Calculated properties

According to BLYP, ordered TiTa0.5Nb0.5SiGe in Pmm2 (+2% biaxial strain in the (010) plane) has a total density of states (TDOS) at EF of 0.506 states/eV per atom. At the PBE level, ordered W0.5Mo0.5 in Cmmm (-2% biaxial strain in the (100) plane) shows a total density of states (TDOS) at EF of 0.540 states/eV per atom, a ⟨vF⟩ of 7.995 10⁵ m/s, a strain energy of 22.80 meV atom⁻¹ and a mean in-plane stress σ∥ (positive = tensile) of -11.61 GPa. At the AM05 level, InMn3N in Pm-3m (remark: doubtful) shows a total density of states (TDOS) at EF of 0.907 states/eV per atom. At the LDA level, BiWI in P-6m2 shows a total density of states (TDOS) at EF of 0.962 states/eV per atom. According to LDA (VWN), CrBr2 in P-3m1 has a total density of states (TDOS) at EF of 1.417 states/eV per atom, a ⟨vF⟩ of 1.476 10⁵ m/s, a DOS spin polarization near EF of 100 % and a largest local magnetic moment (spin contribution) of 3.520 μB. At the PW91 level, Pt2GeSi in Pmn21 shows a total density of states (TDOS) at EF of 0.224 states/eV per atom. At the PBE+D3 level, Au2BrI in Amm2 (-2% biaxial strain in the (010) plane) shows a total density of states (TDOS) at EF of 0.083 states/eV per atom. At the PBEsol level, TaP in P-6m2 shows a total density of states (TDOS) at EF of 0.141 states/eV per atom. According to PBEsol, RuTiPb2O6 in I4/m has a total density of states (TDOS) at EF of 0.264 states/eV per atom, a DOS spin polarization near EF of -95.56 % and a largest local magnetic moment (spin contribution) of 1.359 μB. At the PBEsol level, TiCoPr2O6 in Fm-3m shows a total density of states (TDOS) at EF of 2.008 states/eV per atom, a DOS spin polarization near EF of 99.96 % and a largest local magnetic moment (spin contribution) of 2.114 μB. At the PBEsol level, ordered W0.5Mo0.5N in Pmm2 (+1.5% biaxial strain in the (010) plane) shows a total density of states (TDOS) at EF of 0.556 states/eV per atom and a ⟨vF⟩ of 5.051 10⁵ m/s. At the revPBE level, NbTa5 in P2/m (-2.4% uniaxial strain along [001]) shows a total density of states (TDOS) at EF of 1.287 states/eV per atom.